Calculated properties

Q: What does r2SCAN+rVV10 give for C4H8ClN5 (space group P-1)?
A: The hole effective mass mh* at 20° from the b* axis is 8.1 m_e, the valence-band hole effective mass at an angle of 12° to a is 20 m_e and the hole mass 4° off the ab-plane normal is 44 m_e.

Q: What does r2SCAN+rVV10 give for Sn2TeSe6 (space group C2/m)?
A: The effective hole mass parallel to b is 0.39 m_e, the hole mass 15° off the ab-plane normal is 0.43 m_e and the valence-band hole effective mass at an angle of 15° to a is 1.7 m_e.

Task: estimate the r²SCAN result for Bi10Mo3O24 (space group C2).
Answer: a-axis hole mass mh,a 5.3 m_e, effective hole mass parallel to b 14 m_e and effective mass of holes along c* 16 m_e

Task: estimate the r2SCAN+rVV10 result for Cs3CdI5 (space group Pnma).
Answer: hole effective mass along c 1.6 m_e, a-axis hole mass mh,a 5.5 m_e and effective hole mass parallel to b 8.5 m_e

Task: estimate the r2SCAN+rVV10 result for K2PbSnTe4 (space group I-42m).
Answer: mh* (ab plane) 1.2 m_e and hole effective mass along c 0.23 m_e

Task: estimate the r2SCAN+rVV10 result for AgBSe2 (space group Cm).
Answer: hole mass 23° off the ab-plane normal 0.20 m_e, hole mass 3° off [10−1] 0.93 m_e and effective hole mass parallel to b 4.2 m_e

Q: What does r²SCAN give for GaRuSbO6 (space group P4_2nm)?
A: The mh* (ab plane) is 7.6 m_e and the hole effective mass along c is 0.94 m_e.

Q: What does r²SCAN give for SrEuTiO4 (space group I4mm)?
A: The mh* (ab plane) is 20 m_e.

Task: estimate the r²SCAN result for Zr3Pd4Bi4 (space group I-42m).
Answer: mh* (ab plane) 0.42 m_e and hole effective mass along c 19 m_e

Task: estimate the r²SCAN result for Zn2SnGeAs4 (space group I-4).
Answer: mh* (ab plane) 0.38 m_e and hole effective mass along c 0.37 m_e

Task: estimate the r2SCAN+U result for BaTi10O20 (space group P-1).
Answer: valence-band hole effective mass at an angle of 5° to a 8.6 m_e

Q: What does r2SCAN+rVV10 give for C10H7N5O2 (space group Cc)?
A: The a-axis hole mass mh,a is 2.1 m_e.

Q: What does r2SCAN+rVV10 give for (H3O)(HF)3F (space group P-1)?
A: The hole mass 6° off [1−11] is 4.4 m_e, the hole mass 12° off [111] is 15 m_e and the hole mass 25° off [10−1] is 39 m_e.

Task: estimate the r2SCAN+rVV10 result for CsRbI2 (space group P4/mmm).
Answer: mh* (ab plane) 0.94 m_e and hole effective mass along c 1.4 m_e

Q: What does r²SCAN give for 54R-ZnS (space group R3m)?
A: The mh* (ab plane) is 1.1 m_e and the hole effective mass along c is 2.2 m_e.
Experimentally, ZnS (wurtzite, P63mc) has a hole mass of 1.4 m_e (along c). Experimentally, ZnS (α, P63mc) has a hole mass of 0.5 m_e (in the basal plane).

Q: What does r2SCAN+rVV10 give for NaFeS2 (space group C2/m)?
A: The effective hole mass parallel to b is 0.91 m_e, the hole effective mass along c is 2.6 m_e and the effective hole mass mh along the reciprocal axis a* is 20 m_e.

Q: What does r²SCAN give for BaPb2HgF8 (space group Pmmm)?
A: The effective hole mass parallel to b is 2.8 m_e, the hole effective mass along c is 4.1 m_e and the a-axis hole mass mh,a is 5.8 m_e.

Q: What does r²SCAN give for MgZn2MoN4 (space group I-42m)?
A: The mh* (ab plane) is 1.1 m_e and the hole effective mass along c is 1.2 m_e.

Q: What does r²SCAN give for NASICON NaTi2(PO4)3?
A: The mh* (ab plane) is 1.4 m_e and the hole effective mass along c is 5.8 m_e.

Task: estimate the r2SCAN+U result for Rb4NiF6 (space group R-3c).
Answer: hole effective mass along c 47 m_e

Task: estimate the r2SCAN+rVV10 result for V(SO4)F3 (space group Pbcn).
Answer: effective hole mass parallel to b 4.1 m_e and hole effective mass along c 5.6 m_e

Task: estimate the r²SCAN result for Y4AlSiO8N (space group P2_1/c).
Answer: valence-band hole effective mass at an angle of 4° to a 1.6 m_e, hole mass 4° off the ab-plane normal 24 m_e and effective hole mass parallel to b 42 m_e

Q: What does r²SCAN give for Na3Er2TmO6 (space group C2/m)?
A: The effective hole mass parallel to b is 2.2 m_e, the a-axis hole mass mh,a is 2.2 m_e and the effective mass of holes along c* is 4.3 m_e.

Q: What does r2SCAN+rVV10 give for Rb3SmTm2Te6 (space group C2/m)?
A: The a-axis hole mass mh,a is 0.37 m_e, the effective hole mass parallel to b is 0.37 m_e and the effective mass of holes along c* is 2.6 m_e.

Q: What does r²SCAN give for NaBaEuSi3O9 (space group P2_12_12_1)?
A: The a-axis hole mass mh,a is 21 m_e and the effective hole mass parallel to b is 31 m_e.

Q: What does r2SCAN+U give for Mn7SbO8(AsO4) (space group Imma)?
A: The a-axis hole mass mh,a is 3.8 m_e.

Q: What does r2SCAN+rVV10 give for CsYBe2Br8 (space group R-3)?
A: The mh* (ab plane) is 4.3 m_e.

Q: What does r2SCAN+rVV10 give for MgSnAsP (space group Cc)?
A: The hole effective mass at 5° from the c axis is 0.27 m_e, the effective hole mass parallel to b is 0.69 m_e and the hole effective mass at 5° from the normal to the bc plane is 1.4 m_e.

Task: estimate the r²SCAN result for NpNF (space group Pmmn).
Answer: a-axis hole mass mh,a 0.88 m_e, effective hole mass parallel to b 0.99 m_e and hole effective mass along c 6.0 m_e

Task: estimate the r2SCAN+rVV10 result for ScAgPo2 (space group P-3m1).
Answer: mh* (ab plane) 0.15 m_e and hole effective mass along c 0.63 m_e

Task: estimate the r2SCAN+rVV10 result for RbMnP (space group P4/nmm).
Answer: mh* (ab plane) 0.57 m_e

Q: What does r²SCAN give for Ca5Ge2N6 (space group C2/m)?
A: The effective hole mass parallel to b is 1.3 m_e, the hole effective mass at 24° from the normal to the bc plane is 2.1 m_e and the hole mass 2° off [10−1] is 6.9 m_e.